Calculated properties

r²SCAN + T-matrix and Boltzmann transport run on zinc-blende aluminum phosphide, C_P defect, charge -1, defect conc. 1E20 cm-3, w/o free-carrier scattering (remark: this method missed its lab check on dopants that give free carriers; the defect's scattering is probably a little low) finished: lattice thermal conductivity κL at 200 K = 113 W/(m K), lattice thermal conductivity κL at 400 K = 53.4 W/(m K), lattice thermal conductivity κL at 600 K = 35.4 W/(m K)
r²SCAN + T-matrix and Boltzmann transport run on zinc-blende GeSi in F-43m, W on Si's site, ordered model, neutral, 2 unpaired electrons, 1e20 defects/cm³ (remark: this method missed its lab check; leaves out scattering by the defect's spin or reorientation; the real, disordered material conducts heat much less well) finished: lattice thermal conductivity κL at 200 K = 48.5 W/(m K), lattice thermal conductivity κL at 400 K = 29.9 W/(m K), lattice thermal conductivity κL at 600 K = 23.0 W/(m K)
r²SCAN + T-matrix and Boltzmann transport run on 4H-silicon carbide in No. 186, Ni_i defect, 4H structure with 1e20 cm⁻³ charge-neutral defects, mean over crystal directions (remark: this method missed its lab check) finished: lattice thermal conductivity κL at 200 K = 315 W/(m K), lattice thermal conductivity κL at 400 K = 144 W/(m K), lattice thermal conductivity κL at 600 K = 97.2 W/(m K)
PBEsol (partly with r²SCAN force constants) + T-matrix and Boltzmann transport run on wurtzite zinc oxide in No. 186, Y_Zn defect, defect charge +1, conc. 1E20 cm-3, w/o free-carrier scattering, directional avg. (remark: the same calculation in r2SCAN missed its lab check on dopants that give free carriers; the defect's scattering is probably a little low) finished: lattice thermal conductivity κL at 200 K = 45.5 W/(m K), lattice thermal conductivity κL at 400 K = 23.5 W/(m K), lattice thermal conductivity κL at 600 K = 15.2 W/(m K)
r²SCAN + T-matrix and Boltzmann transport run on diamond-cubic Ge in Fd-3m, interstitial Mg, charge +2, no free-carrier scattering, 1e20 defects/cm³ (remark: this method missed its lab check on dopants that give free carriers) finished: lattice thermal conductivity κL at 200 K = 73.0 W/(m K), lattice thermal conductivity κL at 400 K = 36.7 W/(m K), lattice thermal conductivity κL at 600 K = 24.5 W/(m K)
HSE06 (partly with r²SCAN force constants) + T-matrix and Boltzmann transport run on wurtzite aluminum nitride in No. 186, Sr_Al defect, defect charge -1, conc. 1E20 cm-3, w/o free-carrier scattering, directional avg. (remark: the same calculation in r2SCAN missed its lab check on dopants that give free carriers; the defect's scattering is probably a little low) finished: lattice thermal conductivity κL at 200 K = 152 W/(m K), lattice thermal conductivity κL at 400 K = 94.0 W/(m K), lattice thermal conductivity κL at 600 K = 69.6 W/(m K)
r²SCAN + T-matrix and Boltzmann transport run on diamond cubic Si in Fd-3m, N on Si's site, neutral, 1 unpaired electron, N relaxed off the site, 1e20 defects/cm³ (remark: this method missed its lab check; leaves out scattering by the defect's spin or reorientation) finished: lattice thermal conductivity κL at 200 K = 134 W/(m K), lattice thermal conductivity κL at 400 K = 68.4 W/(m K), lattice thermal conductivity κL at 600 K = 47.4 W/(m K)
HSE06 (partly with r²SCAN force constants) + T-matrix and Boltzmann transport run on C in Fd-3m, interstitial Ti, neutral, 1e20 defects/cm³ (remark: the same calculation in r2SCAN missed its lab check; from a small supercell, whose images affect the defect strongly) finished: lattice thermal conductivity κL at 200 K = 1080 W/(m K), lattice thermal conductivity κL at 400 K = 420 W/(m K), lattice thermal conductivity κL at 600 K = 343 W/(m K)
HSE06 (partly with r²SCAN force constants) + T-matrix and Boltzmann transport run on rutile tin dioxide in No. 136, Ti_Sn defect, isotropic average, with 1e20 neutral defects per cm³ (remark: the same calculation in r2SCAN missed its lab check) finished: lattice thermal conductivity κL at 200 K = 69.0 W/(m K), lattice thermal conductivity κL at 400 K = 31.1 W/(m K), lattice thermal conductivity κL at 600 K = 20.0 W/(m K)
PBEsol (partly with r²SCAN force constants) + T-matrix and Boltzmann transport run on indium gallium zinc oxide (ZnInGaO4) in No. 160, As_In defect, ordered structure, charge state +2, phonon-carrier scattering neglected, defect concentration 1×10²⁰ cm⁻³, directionally averaged (remark: the same calculation in r2SCAN missed its lab check on dopants that give free carriers; the defect's scattering is probably a little low; the real, disordered material conducts heat much less well) finished: lattice thermal conductivity κL at 200 K = 32.8 W/(m K), lattice thermal conductivity κL at 400 K = 14.5 W/(m K), lattice thermal conductivity κL at 600 K = 9.30 W/(m K)
PBEsol (partly with r²SCAN force constants) + T-matrix and Boltzmann transport run on zinc-blende aluminum arsenide in No. 216, As vacancy, charge +3, defect conc. 1E20 cm-3, w/o free-carrier scattering (remark: the same calculation in r2SCAN missed its lab check on dopants that give free carriers; the defect's scattering is probably a little low; a lower structure may have been missed; this charge state may not be the stable one) finished: lattice thermal conductivity κL at 200 K = 23.9 W/(m K), lattice thermal conductivity κL at 400 K = 15.4 W/(m K), lattice thermal conductivity κL at 600 K = 11.8 W/(m K)
PBEsol (partly with r²SCAN force constants) + T-matrix and Boltzmann transport run on magnesium oxide (MgO) in No. 225, Sn_Mg defect, charge +2, defect conc. 1E20 cm-3, w/o free-carrier scattering (remark: the same calculation in r2SCAN missed its lab check on dopants that give free carriers; the defect's scattering is probably a little low) finished: lattice thermal conductivity κL at 200 K = 53.5 W/(m K), lattice thermal conductivity κL at 400 K = 29.9 W/(m K), lattice thermal conductivity κL at 600 K = 20.1 W/(m K)